Calculations on Co1 Ge1 Ir1 Si1 in P2<sub>1</sub>, No. 4 (+2% uniaxial strain along [001]) with DFT (LDA) (remark: doubtful: the average over energy may be far from the value at the Fermi level itself, and can even change the other way) yield a density of states within about 0.2 eV of the Fermi energy of 0.342 states/eV per atom.

Calculations on NaCu2 in P6/mmm with rSCAN yield a density of states within about 0.2 eV of the Fermi energy of 0.267 states/eV per atom.

With DFT (LDA), we obtain for In1 Sb1 Te3 in C2/m, No. 12 (on the lattice of BiSbTe3) a density of states within about 0.2 eV of the Fermi energy of 0.499 states/eV per atom.

Calculations on C1 N3 Nb2 Ti2 in Cmmm, No. 65 (-2.25% uniaxial strain along [001], other dimensions held) with TPSS yield a density of states within about 0.2 eV of the Fermi energy of 0.399 states/eV per atom, an E<sub>strain</sub> of 9.372 meV per atom and a longitudinal stress in uniaxial tension (+) or compression (−) of -11.86 GPa.

With DFT-PBE, we obtain for Ti2TaNbN4 in P2/m a density of states within about 0.2 eV of the Fermi energy of 0.444 states/eV per atom.

Calculations on rock-salt LuBi in Fm-3m (+0.8% uniaxial strain along [111]) with DFT-r2SCAN yield a density of states within about 0.2 eV of the Fermi energy of 0.113 states/eV per atom, an E<sub>strain</sub> of 0.315 meV per atom and a longitudinal stress in uniaxial tension (+) or compression (−) of 0.549 GPa.

With DFT (LDA), we obtain for SnGe in Cm (+1% biaxial strain in the (001) plane) a density of states within about 0.2 eV of the Fermi energy of 0.450 states/eV per atom.

With TPSS, we obtain for Ir1 Pt1 W2 in Pmm2, No. 25 (+3% uniaxial strain along [010]) a density of states within about 0.2 eV of the Fermi energy of 0.506 states/eV per atom, a mean magnitude of the group velocity on the Fermi surface of 5.350 10⁵ m/s, an E<sub>strain</sub> of 22.99 meV per atom and a longitudinal stress in uniaxial tension (+) or compression (−) of 16.13 GPa.